We ran an optimally tuned hybrid (PBE-based, with a spin-orbit correction) on Ga₂O₈SbTa (C2/c, no. 15) and found that its theoretical E_g,dir − E_g,fund (OT hybrid functional) is 0.00 eV.
When CsMg₄P₃ (P4/mmm, no. 123) is calculated with r2SCAN meta-GGA, the bulk modulus is 33 GPa.
We ran r2SCAN+rVV10 on SbOF3 (P21/m) and found that its crystallographic density D_x is 5.01 g/cm3, its energy relative to the most stable decomposition products is 5 meV/atom and its cohesive energy of the solid is 3.83 eV/atom.
When Ga₆Li₁₀O₃₈TeZn₂₁ (P3, no. 143) is calculated with r2SCAN meta-GGA, the magnetic moment is 0.00 μB/atom.
We ran r2SCAN meta-GGA on Ge₂₃Nb₂₅Ti₂₄ (Pm, no. 6) and found that its crystallographic density D_x is 7.00 g/cm3, its energy relative to the most stable decomposition products is 71 meV/atom, its cohesive energy of the solid is 5.56 eV/atom and its Fermi-level density of states is 0.55 per eV per atom.
When GeHf₂Rh₇Sb₅Ta₄Te (P1, no. 1) is calculated with r2SCAN meta-GGA, the E_f is -0.70 eV/atom.
We ran r2SCAN meta-GGA on Mg2AsBr (R-3m) and found that its crystallographic density D_x is 3.70 g/cm3 and its cohesive energy of the solid is 2.94 eV/atom.
When HLiSiSr₂ (P6₃/mmc, no. 194) is calculated with HSEsol, the theoretical VBM–CBM gap is 1.07 eV.